* elementary step Si$_3$H$_8$* → SiH$_3$SiH$_2$SiH$_2$* + H* on the Si termination of C54-TiSi$_2$(111) at 8.8 nm⁻² Si precoverage, slab cell with a surface area of 1.36 nm²: rev-vdW-DF2 (remark: this method missed its lab check on clean surfaces' barriers; it binds differently on the clean surface) energy of the transition state less that on the clean surface, both relative to the gas 0.94 eV
* the reaction CHCC* → CH* + C2* on Si-terminated CoSi2(111) precovered with 8.1 O per nm², 1.12 nm² cell: RPBE//rev-vdW-DF2 (remark: the layer has a lower arrangement that the search missed; the barrier may be too high, as the path starts above the reactants' lowest state; the surface itself rearranges; counts from the reactant's rearranged layer; the top may be too high, as its layer is in a higher form than the reactant's; the search may have missed a lower arrangement of the layer; may include a further rebuilding of the surface) energy of the transition state less that on the clean surface, both relative to the gas -0.63 eV
* Rh(CH$_2$CHCH$_2$)$_3$* → Rh(CH$_2$CHCH$_2$)$_2$(CH$_2$CHCH)* + H* on Rh(111) already carrying 5.7 × 10¹⁴ NH/cm², slab cell with a surface area of 1.57 nm²: optB88-vdW//rev-vdW-DF2 (remark: the same calculation in rev-vdW-DF2 missed its lab check on clean surfaces' barriers; the barrier may be too low, as DFT didn't follow the whole path; DFT didn't follow the whole path; it binds differently on the clean surface) energy of the transition state less that on the clean surface, both relative to the gas 0.76 eV
* the reaction Sc(cyclo[CCHCHCHCH])* → Sc* + cyclo[CCHCHCHCH]* on Al/Sc-terminated Al3Sc(111) precovered with 10.3 N per nm², 1.16 nm² cell: rev-vdW-DF2 (remark: this method missed its lab check on clean surfaces' barriers; the barrier may be far too high, as the path may not begin at the reactant's lowest pose; the saddle has no imaginary mode on a rigid slab; the surface itself rearranges; the layer rearranges into a higher form than its reference, and a lower one may exist; may include a further rebuilding of the surface) energy of the transition state less that on the clean surface, both relative to the gas -2.32 eV
* reaction N2H4* → NH2NH* + H* on Ru(0001) precovered with 0.6 cymene per nm², 1.59 nm² cell, cymene: p-cymene: optB88-vdW//rev-vdW-DF2 (remark: the same calculation in rev-vdW-DF2 missed its lab check on clean surfaces' barriers; the clean surface's cell may differ in width) energy of the transition state less that on the clean surface, both relative to the gas 0.21 eV
* the reaction MoOCl4* → MoOCl3* + Cl* on Mo(110) precovered with 3.6 C2H5 per nm², 1.12 nm² cell: rev-vdW-DF2 (remark: this method missed its lab check on clean surfaces' barriers; the layer rearranges into a higher form than its reference, and a lower one may exist; the clean surface's value is doubtful) energy of the transition state less that on the clean surface, both relative to the gas 0.59 eV
* reaction Ir(MeCp)(chd)* → Ir(cyclo[C(CH2)CHCHCHCH])(chd)* + H* on Ir(111) precovered with 5.6 NH per nm², 1.61 nm² cell, chd: 1,3-cyclohexadiene: r2SCAN+rVV10//rev-vdW-DF2 (remark: the same calculation in rev-vdW-DF2 missed its lab check on clean surfaces' barriers; the layer has a lower arrangement that the search missed; the barrier may be too high, as the path starts above the reactants' lowest state; the search may have missed a lower arrangement of the layer; it binds differently on the clean surface) energy of the transition state less that on the clean surface, both relative to the gas 0.86 eV
* the reaction SiH2I2* → SiHI2* + H* on Si-terminated tetragonal MoSi2(112) precovered with 16.9 Si per nm², 1.24 nm² cell: RPBE//rev-vdW-DF2 (remark: the layer has a lower arrangement that the search missed; the surface itself rearranges; counts from the reactant's rearranged layer; a lower path, on which other bonds change too, may exist; the clean surface was searched harder than the layer) energy of the transition state less that on the clean surface, both relative to the gas 0.18 eV
* reaction Cu(hfac)2* → Cu(CF3C(O)CC(CF3)O)(hfac)* + H* on Al-terminated θ-CuAl2(001) precovered with 3.8 CH3 per nm², 1.83 nm² cell, hfac: hexafluoroacetylacetonate: RPBE//rev-vdW-DF2 (remark: the surface itself rearranges; the search may have missed a lower arrangement of the layer; it binds differently on the clean surface) energy of the transition state less that on the clean surface, both relative to the gas 2.20 eV
* SiCl$_4$* decomposition to SiCl$_3$* + Cl* over Ni/Si-terminated NiSi(111) with 2.6 atoms/nm² of predeposited silicon, slab cell with a surface area of 1.16 nm²: rev-vdW-DF2 (remark: this method missed its lab check on clean surfaces' barriers; it binds differently on the clean surface) energy of the transition state less that on the clean surface, both relative to the gas 0.10 eV
* reaction Ni(acac)2* → Ni(CH3C(O)CC(CH3)O)(acac)* + H* on Al/Ni-terminated NiAl(110) precovered with 1.8 acac per nm², 1.64 nm² cell, acac: acetylacetonate: RPBE//rev-vdW-DF2 (remark: it binds differently on the clean surface) energy of the transition state less that on the clean surface, both relative to the gas 0.42 eV
* the reaction CH2CHCH2* → CH2CHCH* + H* on Co/Si-terminated CoSi(100) precovered with 13.7 Si per nm², 1.17 nm² cell: r2SCAN+rVV10//rev-vdW-DF2 (remark: the same calculation in rev-vdW-DF2 missed its lab check on clean surfaces' barriers; the barrier may be far too high, as the path may not begin at the reactant's lowest pose; the slab's lower magnetic state isn't used) energy of the transition state less that on the clean surface, both relative to the gas 0.54 eV